Calculated properties

formula; space group; theory; result
PtO2N2; R-3m; r2SCAN meta-GGA; r2SCAN gap without the coupling 2.02 eV
Al3 Sc2; Fdd2; r2SCAN meta-GGA; "states at the Fermi level per eV per atom of its element (Sc 3d) 1.19; states at the Fermi level per eV per atom of its element (Al 3p) 0.28"
Ba1 H4 Mg1; Cmcm; r2SCAN shifted to the HSE06 gap; "onset of direct absorption at 1 per μm 3.64 eV; computed onset above band gap 0.36 eV; onset of direct absorption at 10 per μm 4.83 eV; direct absorption at 589 nm 0.00 per μm; efficiency of an ideal solar cell 0.5 μm thick by direct absorption 0.5 %"
Ag1 Cl6 Mn1 Y1; P-31c; r2SCAN+U+rVV10 shifted to the HSE06 gap; "refractive index at 589 nm (across c) 1.89; refractive index at 589 nm (along c) 1.87"
ordered MgTe0.8S0.2; P3m1; r2SCAN+rVV10; "nearest neighbours (Mg–S) 2.42 Å; nearest neighbours (Mg–Te) 2.75 Å"
Sc1 Ti2 Zn6; P6/mmm; r2SCAN meta-GGA; "interband ε2 (3 eV) 9.0; interband ε2 (5 eV) 16"
Mo14 V1 W1; Cmmm; r2SCAN meta-GGA; "nearest neighbours (V–Mo) 2.70 Å; nearest neighbours (Mo–Mo) 2.71 Å; nearest neighbours (W–Mo) 2.72 Å"
ordered Sn0.25Ge0.75S; Pm; r2SCAN+rVV10; volume 21.9 Å³ per atom
La2Au2Si3; Cmcm; r2SCAN meta-GGA; energy of formation -0.76 eV per atom
Cu4 Ga3 La2 Rh1; P-4m2; r2SCAN meta-GGA; "nearest neighbours (Cu–Ga) 2.44 Å; nearest neighbours (Rh–Cu) 2.52 Å; nearest neighbours (La–Cu) 3.16 Å"
Cl4 Re1 Se1 Te1; I-4; r2SCAN+rVV10; "mean Bader charge (Re) 0.92 e; mean Bader charge (Te) 1.22 e; mean Bader charge (Se) -0.16 e; mean Bader charge (Cl) -0.49 e"
Mn3B7O13F boracite; -; r2SCAN+U shifted to the HSE06 gap; "onset of direct absorption at 1 per μm 6.05 eV; computed onset above band gap 0.80 eV; onset of direct absorption at 10 per μm 7.39 eV; direct absorption at 589 nm 0.00 per μm; efficiency of an ideal solar cell 0.5 μm thick by direct absorption 0.0 %"
BaSmCuS3; Cmcm; GW (G0W0 from r2SCAN); "quasiparticle weight at valence top 0.72; quasiparticle weight at conduction bottom 0.80"
Br6 Fr2 Lu1 Na1; Fm-3m; HSE06 hybrid DFT; "computed least direct gap 5.58 eV; computed band gap with spin-orbit coupling 5.47 eV; computed least direct gap with spin-orbit coupling 5.47 eV"
Au2AgAl; I4/mmm; r2SCAN meta-GGA; "field gradient Vzz (Al) 0.18 ×10²¹ V/m²; field gradient's asymmetry (Al) 0.01; quadrupole coupling size (Al) 0.626 MHz; highest NQR line (Al) 0.188 MHz"
Mg1 Np1 O6 Sr2; P21/c; r2SCAN+U; sizes of spin moments (with spin-orbit coupling, Np) 0.96 μB